First-principles data

| Compound | Space group | Case | Method | Remark | Smallest-magnitude principal value of the ¹⁷⁷Hf hyperfine tensor [MHz] | ¹⁷⁷Hf A-tensor eigenvalue of intermediate magnitude [MHz] | ¹⁷⁷Hf principal hyperfine coupling constant (largest in magnitude) [MHz] |
|---|---|---|---|---|---|---|---|
| monoclinic HfO2 | P21/c | N on O's site, charge +2, spin 1/2, on the O site with 3 Hf at a mean 2.08 Å, about C1 symmetry, nucleus: Hf with 7 O at 2.05 to 2.27 Å, 3.1 Å from the atom with the most spin | HSE06 | the isotropic part lacks core polarization | 15.3 | 15.3 | 20.0 |
| hafnon (hafnium silicate) | - | vacancy–vacancy complex (V_O–V_Si), charge -1, spin 1/2, about C1 symmetry, nucleus: Hf with 8 O at 1.92 to 2.37 Å, 4.48 Å from the atom with the most spin | HSE06 | this charge is never the stable one; the isotropic part lacks core polarization | 4.92 | 5.03 | 6.95 |
| HZO | Pc | oxygen-site carbon (C_O), polar orthorhombic phase, Hf and Zr in alternate (001) planes, charge +1, spin 1/2, on the O site with 2 Hf and 2 Zr at a mean 2.19 Å, about C1 symmetry, nucleus: Hf with 6 O at 2.02 to 2.36 Å and 1 C at 2.53 Å, 2.53 Å from the atom with the most spin | HSE06 | this charge is never the stable one; the isotropic part lacks core polarization | 21.5 | 22.4 | 42.6 |